{"compound": "InSbSTe2", "system": "sheet", "method": "DFT-HSE06", "remark": "doubtful", "E_vac − E_VBM [eV]": 6.06}
{"compound": "Mn3Fe4", "space_group": "R-3m", "system": "(0001) surface, 11.2 Å film", "method": "optB86b-vdW", "remark": "doubtful", "magnetic moment [Bohr magnetons per atom]": 0.99}
{"compound": "wurtzite gallium phosphide (10-10)", "system": "10.0 Å thin film", "method": "DFT-PBEsol", "EA [eV]": 3.92, "experiment": "GaP (cubic, F-43m): electron affinity = 4 eV"}
{"compound": "HfTiSi2", "space_group": "Pmn21", "method": "DFT-r2SCAN", "remark": "doubtful: it includes the strain energy of another functional's geometry", "formation energy per atom [eV per atom]": -0.82}
{"compound": "Sc2Pb (10-10)", "space_group": "P63/mmc", "system": "17.8 Å thin film", "method": "DFT-PBE", "work function φ [eV]": 3.52}
{"compound": "copper indium diselenide (CuInSe2)", "space_group": "P-4m2", "method": "DFT-r2SCAN", "a-axis lattice constant [angstrom]": 4.127, "c [angstrom]": 5.778}
{"compound": "ScTiC2", "space_group": "R-3m", "method": "DFT-PBEsol", "D(E) averaged from about 0.4 eV below to about 0.4 eV above EF [states/eV per atom]": 0.417}
{"compound": "GaAl5P3As3", "space_group": "P3m1", "system": "sulfur on the phosphorus site (site 1 of 3), 1 in every 9 substituted", "method": "DFT-PBEsol", "remark": "doubtful", "cell spin magnetic moment [μ_B]": 0.492, "max. atomic spin moment ms [μ_B]": 0.013}